Computed values

- TiSi5N8 [I-4]: TPSS theoretical E_gap 2.84 eV